With PBEsol, we obtain for an isolated Ru adatom on a pseudomorphic Ta monolayer on W(110) (remark: the same calculation in r2SCAN+rVV10 missed its lab check on metal adatoms; the added element's arrangement is assumed) an adatom adsorption energy E$_{ads}$ (gas-phase atom as zero, negative if bound) of -7.471 eV.
With r2SCAN+rVV10, we obtain for a Ni adatom on Ru(0001) (remark: this method missed its lab check on metal adatoms) an adatom adsorption energy E$_{ads}$ (gas-phase atom as zero, negative if bound) of -4.045 eV.
With PBEsol, we obtain for a single Mn adatom on Cu(100) (remark: the same calculation in r2SCAN+rVV10 missed its lab check on metal adatoms) an adatom adsorption energy E$_{ads}$ (gas-phase atom as zero, negative if bound) of -3.044 eV.